Simulation summary

Task: estimate the r²SCAN result for AuCu2Ca5 (space group #140).
Answer: cell volume per atom 26.9 Å³/atom

Q: What does r2SCAN+U+rVV10 give for Rb2CuBr2Cl2 (space group Cmce)?
A: The chlorine electric field gradient (V_zz) is 14.9 ×10²¹ V/m², the Cl-site field-gradient asymmetry parameter is 0.20, the Cl quadrupolar coupling magnitude is 29.4 MHz and the highest NQR transition frequency for Cl is 14.8 MHz.